DFT results

## TaBi2NaO6 in R3, rhombohedral, substitutional W impurity at the Ta site, 1 in every 4 substituted
r2SCAN+D3(BJ) results
remark: doubtful: it includes the strain energy of another functional's geometry
ΔE_sub: 3.91 eV

## C15 Co2Ti in Fd-3m, cubic, substitutional Pt impurity at the Co site, 1 in every 16 substituted
PBEsol results
ΔE_sub: -0.31 eV

## In9Rh2Ba in P6/mmm, hexagonal, substitutional Ge impurity at the In site (10-fold site), 1 in every 18 substituted
PET-OMat-S (machine-learned potential) results
ΔE_sub: 0.35 eV

## K2NiF4-type C2S, substitutional Ir impurity at the Ca site, 1 in every 10 substituted
PBEsol results
ΔE_sub: 9.11 eV

## HgCu2SiSe2Te2 in C2, monoclinic, substitutional Br impurity at the Te site, 1 in every 8 substituted
PBEsol results
remark: doubtful
ΔE_sub: 0.19 eV

## ZrCo3B2 in R-3m, Nb substituting for Zr (site 1 of 2), 1 in 6
HSE06 results
ΔE_sub: 0.75 eV

## Y4PtAu3 in Pmm2, Cu substituting for Au (site 1 of 3), 1 in 12
r2SCAN+SOC results
remark: doubtful: it includes the strain energy of another functional's geometry
ΔE_sub: 1.43 eV

## InLiRb2F6 in Fm-3m, cubic, substitutional Tl impurity at the Rb site, 1 in every 8 substituted
MACE-MPA-0 (machine-learned potential) results
ΔE_sub: 2.19 eV

## AgPt5Si in P4/mmm, tetragonal, substitutional As impurity at the Si site, 1 in every 4 substituted
r²SCAN results
ΔE_sub: 1.46 eV

## PtRh3La2P4 in C222, orthorhombic, substitutional Au impurity at the Rh site (4-fold site), 1 in every 9 substituted
optB88-vdW results
remark: doubtful: it includes the strain energy of another functional's geometry
ΔE_sub: 0.63 eV

## Au2Nb in P6/mmm, hexagonal, substitutional In impurity at the Au site, 1 in every 18 substituted
rMS-RPBEl results
remark: doubtful: it includes the strain energy of another functional's geometry
ΔE_sub: 0.84 eV

## Zr3ZnIn2 in P4/mmm, Ag substituting for In, 1 in 18
r2SCAN+rVV10 results
ΔE_sub: 0.82 eV

## plutonium trihydride (PuH3) in P6_3/mmc, hexagonal, substitutional Hf impurity at the Pu site, 1 in every 6 substituted
PBEsol results
remark: not the ground state
ΔE_sub: -0.26 eV

## gallium(III) arsenide (GaAs), substitutional Te impurity at the Ga site, 1 in every 27 substituted
SevenNet-l3i5+D3(BJ) (machine-learned potential) results
ΔE_sub: 1.94 eV

## RbK2I3 in Immm, Ba substituting for K, 1 in 10
PBEsol+D3 results
remark: doubtful: it includes the strain energy of another functional's geometry
ΔE_sub: 1.00 eV

## ZnCdTe2 in C2, monoclinic, substitutional Al impurity at the Cd site (site 2 of 3), 1 in every 9 substituted
SG4 results
remark: doubtful
ΔE_sub: 0.95 eV

## FeW2B2 in P4/mbm, tetragonal, substitutional Al impurity at the B site, 1 in every 12 substituted
PBEsol results
ΔE_sub: 3.07 eV

## A15 SnTa3, substitutional Ni impurity at the Ta site, 1 in every 24 substituted
PBEsol results
ΔE_sub: 0.16 eV

## TiZrN in Pmn2_1, orthorhombic, substitutional O impurity at the N site, 1 in every 8 substituted
MACE-MPA-0 (machine-learned potential) results
ΔE_sub: -1.76 eV

## Cs4HClBr2 in P2/m, I substituting for Cl, 1 in 4
r²SCAN results
ΔE_sub: 0.95 eV

## SnY3C in R-3m, rhombohedral, substitutional S impurity at the C site, 1 in every 7 substituted
HSE06 results
ΔE_sub: -1.53 eV

## TlK2RbCl4 in P2/m, monoclinic, substitutional Se impurity at the Cl site (next to 3 K, 1 Rb and 2 Tl), 1 in every 16 substituted
r²SCAN results
ΔE_sub: 3.02 eV

## alpha-cristobalite SiO2 in P41212, Cd substituting for Si, 1 in 8
r2SCAN+rVV10 results
ΔE_sub: 11.01 eV

## Ti2CN in P3m1, trigonal, substitutional Sn impurity at the Ti site (site 1 of 6), 1 in every 24 substituted
PET-OMat-S (machine-learned potential) results
ΔE_sub: 6.34 eV